alpha-quartz silica, oxygen self-interstitial next to the oxygen self-interstitial, charge -1, spin 1/2, about C1 symmetry, nucleus: Si with 4 O at 1.59 to 1.63 Å, 3.21 Å from the atom with the most spin
functional: PBEsol on HSE06 geometries
remark: the isotropic part lacks core polarization
isotropic HFCC of ²⁹Si: -0.01 MHz
silicon-29 dipolar hyperfine coupling constant (A∥ − A_iso)/2: -0.52 MHz

unsupported 8-cation-layer (011) slab cleaved from ferroelectric o-HfO2 (Pca21), polar axis c, in-plane lattice relaxed, with areas as cut, with 1 × (OH⁻ added on the positive face and H⁺ added on the negative face) per 37 Å² cell
functional: r2SCAN+rVV10
remark: not checked against measurements
mean cation–O bond length for 2-coordinate O on the positively polarized surface: 1.98 Å
average net atomic charge (Bader) of oxygen with 2 cation neighbors at the polarization's positive face: -1.26 e
mean cation–O bond length for 3-coordinate O on the positively polarized surface: 2.08 Å
average net atomic charge (Bader) of oxygen with 3 cation neighbors at the polarization's positive face: -1.29 e
mean bond length ⟨d⟩ between OH and its 1 cation neighbour on the face with positive bound charge: 1.93 Å
mean net charge from Bader analysis of OH with 1 cation neighbour on the polarisation's positive face: -0.63 e

low-density a-InGaZnO4 model with ρ = 5.24 g·cm⁻³, Ga atom (bonded to 4 O at 1.80 to 1.90 Å) (the higher in coupling of 2 such), undefected host, quenched structure no. 5
functional: LAK on r2SCAN geometries
remark: such values missed their lab check; a learned potential made the glass; the sign means little, as η is near 1
C_Q (e²qQ/h) of ⁷¹Ga: 12.1 MHz

F loss from Ta(NH)F5* to give Ta(NH)F4* and F* on the N-terminated (10-11) facet of epsilon-TaN
functional: RPBE//rev-vdW-DF2
remark: this method puts whole depositions too far uphill
reaction energy for separately adsorbed reactants and products: -1.48 eV

splitting of a free GaF2I molecule into neutral GaFI and F fragments
functional: CCSD(T)//ωB97X-D3(BJ)
remark: not checked against measurements
bond dissociation energy at 0 K: 5.19 eV

gaseous Al(C7H13N2)(Me)2 (C7H13N2 has SMILES CN=C(C)C=C(C)[N-]C), from the crystal with space group Pmmn, 2 formula units per primitive cell
functional: rev-vdW-DF2
permanent dipole moment: 3.34 D
lowest harmonic vibrational frequency: 26 1/cm
mean r(Al–N): 1.920 Å
mean r(Al–C): 1.981 Å

AlMe2Cl adsorbed on chlorinated rutile TiO2(110), with 2.6 terminal Cl and 2.6 bridging Cl per nm², coverage 0.87 per nm², intact
functional: r2SCAN+rVV10
remark: at best metastable, as a reacted form is lower in r2SCAN+rVV10
surface distortion energy: 0.83 eV
molecular deformation energy on adsorption: 0.99 eV
E_int between the deformed adsorbate and surface: -3.52 eV
nonlocal dispersion contribution to the adsorption energy: -0.50 eV

the aqueous cleavage of the Si-O bond of Si(OH)3-OB(OH)2 (a cluster model of borosilicate glass) by H3PO4, 3 further explicit waters, etchant at 1 mol/L, associative path
functional: r2SCAN-D4/SMD//B3LYP-D4
remark: this method missed its lab check
free energy of the pre-reaction complex with respect to the isolated reactants at 25 °C: -2.6 kJ mol⁻¹
Gibbs free energy change at 25 °C from the separated reactants to transition state 1 (Si-O bond-forming step): 38.7 kJ mol⁻¹
G_rel of the intermediate (adduct, 25 °C, separated reactants as reference): 31.5 kJ mol⁻¹
G(TS2) − G(separated reactants) for Si–O bond breaking with H transfer at 25 °C: 51.1 kJ mol⁻¹
Gibbs free energy of the product complex relative to the separated reactants at 25 °C: 9.3 kJ mol⁻¹

gaseous SeCl(NMe2), name: chloro(dimethylamido)selenium
functional: ωB97M-V without VV10//ωB97X-D3(BJ)
remark: not checked against measurements
isotropic static electronic polarizability: 11.7 Å³

interstitial potassium impurity in amorphous hydrogenated silicon-rich nitride (SiN:H, 13% H), EF at midgap
functional: r2SCAN+rVV10 on r2SCAN geometries
remark: not checked against measurements; the glass is a bond-switching model
most stable charge state: 1 e

the reaction CO* → C* + O* on Si-terminated MnP-type RhSi(011) (axes b < a < c)
functional: rev-vdW-DF2
remark: this method missed its lab check; a much lower path may exist
transition-state energy relative to the adsorbed reactant: 2.48 eV
transition-state energy referenced to the vapor-phase reactant: 1.20 eV

Mo(110) (clean surface), reaction [C5H4N]* + Mo(PhEt)2 → [C5H4N]Mo(PhEt)* + PhEt (Mo(PhEt)2 = bis(ethylbenzene)molybdenum) at a full inhibitor layer of pyridine (bound by pyridine → C5H4N* + ½ H2; 4.6 per nm²), 1.54 nm² surface unit cell, gas-phase pressure of 10 Pa
functional: transition-state theory on r2SCAN+rVV10
remark: not checked against measurements; a structure isn't fully relaxed; from a constrained structure, not a true saddle; with estimated vibrations
common logarithm of the net per-site reaction rate in s⁻¹ at 150 °C, competition from other reactions ignored: -26.8
common logarithm of the net per-site reaction rate in s⁻¹ at 250 °C, competition from other reactions ignored: -22.1
common logarithm of the net per-site reaction rate in s⁻¹ at 350 °C, competition from other reactions ignored: -18.8